Calculated properties

Si-rich hydrogenated amorphous silicon nitride (a-SiN:H, 13 at.% H, Si52N56H16 supercell), reaction Si-Si + HF → Si-F + H-Si of one molecule with one Si-Si bond, lowest found in a search over such bonds | rev-vdW-DF2 on r²SCAN+rVV10 geometries (remark: barely checked against measurements; the glass is a bond-switching model; probably about 0.2 eV too low, to judge by coupled cluster on molecules) | energy of the transition state with respect to the separated reactants (free molecule and glass) 0.34 eV
clean platinum (111) surface, inhibitor layer of acetylacetone (enol) (bound by Hacac → C5H7O2* + ½ H2), 1.67 nm² cell | r²SCAN+rVV10 (remark: this method missed its lab check on layers' densities and losses; the first product reacted further) | θ_sat, until sites run out or further molecules gain over 0.9 eV less than the first 2.4 molecules per nm²
bixbyite In2O3 (space group Ia-3), Bi on In's site, charge 0, on the In site with 6 O at 2.13 to 2.23 Å | r2SCAN meta-GGA (remark: such values missed their lab check, which had only other elements) | initial-state contribution to the In 3d XPS binding-energy shift from the pristine crystal, averaged over 6 atoms 3.4 Å from the defect centre 0.04 eV | initial-state In 3d BE shift vs. pristine bulk (one atom, 3.9 Å from defect center) 0.02 eV | initial-state In 3d BE shift vs. pristine bulk (one atom, 5.1 Å from defect center) -0.05 eV
W(CO)6(ads) on surface-fluorinated monoclinic-phase ZrO2(-111) with 18.0 F per 100 Å², coverage 0.75 per nm², intact | r²SCAN+rVV10 (remark: not checked against measurements; the surface is metastable, as it has a lower form; a bond of the surface opens) | adsorbate binding energy E_b (more negative = stronger binding) -0.69 eV
interstitial O in the subsurface of Al/Ir-terminated IrAl(110), the most weakly bound atom of an adsorbed layer of 5.9 O atoms/nm² (3 per cell), with the others left on the surface, most stable site up to 2.15 Å deep | RPBE on rescaled rev-vdW-DF2 geometries (remark: the same calculation in rev-vdW-DF2 missed its lab check on pure metals; metastable, as a structure with another adatom moved lies lower) | energy with respect to surface-adsorbed O 2.73 eV
clean MgO(100), F atom (bonded to Mg of the surface) of reacted CF2 (split into CO (with O from the slab, on Mg) and 2 × F (on Mg)), coverage 0.71 per nm² | HSE06 ΔSCF on r²SCAN+rVV10 geometries (remark: its lab check passed, but had no case like this; other products may be lower) | F 1s core-level binding energy (CLBE, from the surface's pre-adsorption vacuum level, aligned to one measured peak) 686.72 eV
trisilicon tetranitride, struck Si lattice atom, β-Si3N4 structure, bonded to 4 N, 182-atom cell at 0 K, kicked along [0.23 0.03 -0.26 1], 60° from pointing at a bonded neighbour, on a line that passes 1.2 Å from the N atom 3.4 Å ahead, one trajectory after a recoil of 35.7 eV | r²SCAN molecular dynamics | potential energy relative to the perfect crystal at 38.14 fs 26.58 eV | potential energy relative to the perfect crystal at 55.08 fs 27.49 eV | potential energy relative to the perfect crystal at 83.48 fs 26.45 eV | potential energy relative to the perfect crystal at 124.28 fs 25.46 eV | potential energy relative to the perfect crystal at 186.68 fs 22.24 eV | potential energy relative to the perfect crystal at 275.79 fs 21.59 eV
one additional F atom incorporated in an amorphous WN matrix, in one cell, at the most stable site, with nearby atoms W 2.05, W 2.10, N 2.38 Å away | r2SCAN meta-GGA (remark: a learned potential made the glass) | lowest of the three local vibrational mode (LVM) frequencies of F in the frozen host 202 cm^-1 | median of the three fluorine vibration frequencies in the frozen-host approximation 416 cm^-1 | ν_max of the three F modes (host fixed) 486 cm^-1
gaseous Rh(PH3), name: (phosphine)rhodium | ωB97M-V without VV10//ωB97X-D3(BJ) | μ_tot 0.58 D
Sm-substituted polar orthorhombic HfO2 with Sm on 6.25% of cation sites and 1.56% of the O sites vacant to compensate it, stress-free, one quasi-random Hf30Sm2O63 cell | HSE06 hybrid DFT (remark: not checked against measurements; 4f levels left out) | calculated energy band gap (counting any defect levels) 4.98 eV
amorphous Al2O3 with 7.2 OH/nm², reaction O-H* + MoO2Cl2 → O-MoO2Cl* + HCl at a full inhibitor layer of butylamine (bound by BuNH2 + OH* → C4H10N* + H2O; 3.6 per nm²), 1.11 nm² cell, gas at 10 Pa | transition-state theory on ωB97M-V//r²SCAN+rVV10 (remark: not checked against measurements; an unconfirmed saddle; one patch of a glass that a learned potential made; the separated products may be too high; the slab has a lower form; with estimated vibrations) | log10 of the net rate per site in s⁻¹ at 250 °C, ignoring competing reactions 1.2 | log10 of the net rate per site in s⁻¹ at 400 °C, ignoring competing reactions 0.8 | log10 of the net rate per site in s⁻¹ at 550 °C, ignoring competing reactions 0.6
elemental silicon, Se–vacancy pair (Se_Si–V_Si), net spin 2 μB at charge 0 and 1 μB at charge -1 | DD-r²SCAN (remark: the spin is unsure; such barriers missed their lab check, and real ones can be far lower) | classical thermal barrier for electron capture from the 1D configuration-coordinate model, starting charge state 0 0.01 eV | Marcus-theory energy barrier to electron capture, initial charge 0 0.01 eV | Marcus barrier height for hole trapping at the defect with charge -1 1.16 eV